DFT results

According to RPBE//r2SCAN+rVV10, the reaction N-SiH3* + N2H4 → N-SiH2(NHNH2)* + H2 (co-reactant's ligand exchange; following N-H* + SiH3(NiPr2) → N-SiH3* + HNiPr2; the grafted Si is bonded to one NH of the surface) on β-Si3N4(0001) surface with 6.0 NH2/nm² and 6.0 NH/nm² (calculated in a cell of 1.50 square nanometers) (remark: not checked against measurements) has an adsorption energy before reaction (negative if bound) of -0.04 eV, a reaction energy (from the separated reactants to the separated products) of -0.05 eV, a reaction energy (from the separated reactants to the separated products, at the best site found) of -0.17 eV, a reaction energy (from the separated reactants to the adsorbed products, before desorption) of -0.03 eV and a desorption energy of the gaseous product of -0.02 eV.

According to rev-vdW-DF2//r2SCAN+rVV10, the reaction PH2C(CH3)3(g) → PHC(CH3)3* + H* (dissociative adsorption; PHC(CH3)3 goes to the Ga atom and H to the P atom) at the two atoms of one dimer (bare Ga and bare P) on clean GaP (001) 2×4 mixed-dimer structure (calculated in a cell of 2.36 square nanometers) (remark: not checked against measurements) has an adsorption energy before reaction (negative if bound) of -0.97 eV and a reaction energy (from the separated reactants to the product) of -0.92 eV.

According to RPBE//r2SCAN+rVV10, the etch step (*Si)2SiBr2 + Cl(g) → (*Si)SiBr2Cl + *Si• (Cl• breaking the Si-Si back bond; once the site has reacted with 1 Br2) on Si(100)-(2×1), with one Br on each dimer atom (1.18 nm² cell) (remark: not checked against measurements; includes the strain of a crowded layer; one ligand starts as a bridge to another atom; without the halogen atom's spin-orbit coupling) has an adsorption energy before reaction (negative if bound) of -0.34 eV.

At the rev-vdW-DF2//r2SCAN+rVV10 level, the ligand transfer F* + BCl3 → Cl* + BFCl2, which hands Cl to a top Cd atom (originally bonded to 7 F) on (111)-oriented CdF2 surface (simulation cell with a 1.50 nm² cross-section parallel to the surface) (remark: not checked against measurements) shows an adsorption energy before reaction (negative if bound) of -1.23 eV, a reaction energy (from the separated reactants to the separated products) of -1.29 eV, a reaction energy (from the separated reactants to the adsorbed products, before desorption) of -1.49 eV and a desorption energy of the gaseous product of 0.20 eV.